First-principles data

formula  system  method  remark  E_seg relative to a substitutional site in bulk Ir (negative if bound) [eV]
In at the Σ5 (210)[001] symmetric tilt grain boundary in fcc Ir  substituting for Ir 2.8 Å from the boundary plane, one solute atom per 0.83 nm²  r2SCAN  this method missed its lab check  -0.26
Ru at the coincidence interface of Ir(111) with β-Si3N4(0001)  substituting for Ir 3.2 Å from the interface plane, one solute atom per 1.60 nm², matched at 25:3 surface cells, rotated by 30°, Si3N4 strained by 3.2% and 3.2%  r2SCAN  not checked against measurements; an idealized interface, with no sites tried inside the Si3N4  -0.06